an extra Ti atom in amorphous SiOₓ with x = 1.5, charge +1, Fermi level at mid-gap, mean over cells' lowest sites by PBEsol on r2SCAN geometries (remark: not checked against measurements; the glass is a bond-switching model; charge or spin leaves the guest in some cells; the glass settled further in some cells) => E$_{sol}$ (ref. bulk Ti) 2.08 eV, solution energy (atomic Ti reference) -3.75 eV
HfO2 [Pca21], La on Hf's site next to Si on Hf's site, charge 0, spin 1/2, about C1 symmetry, nucleus: Hf with 7 O at 2.05 to 2.31 Å, 2.16 Å from the atom with the most spin by HSE06 (remark: a lower, rearranged state exists; the electron may be partly the host's own; the isotropic part lacks core polarization) => hafnium-177 hyperfine interaction tensor eigenvalue closest to zero 0.04 MHz, hafnium-177 hyperfine interaction tensor eigenvalue with the middle absolute value -5.88 MHz, largest-magnitude principal value of the ¹⁷⁷Hf hyperfine tensor -6.71 MHz
reaction acac* → CH3C(CH)O* + CH3CO* on Al/Cu-terminated η2-CuAl(001) (axes b < c < a), acac: acetylacetonate by RPBE//rev-vdW-DF2 (remark: not checked against measurements) => reaction energy for separately adsorbed reactants and products 0.03 eV
an extra Zn atom in amorphous Pd80Si20, relaxed from the largest voids, mean over sites by RPBE on r2SCAN geometries (remark: the same calculation in r2SCAN missed its lab check; a learned potential made the glass; single hops understate the barrier to diffusion) => E$_m$ of the easiest single hop 0.67 eV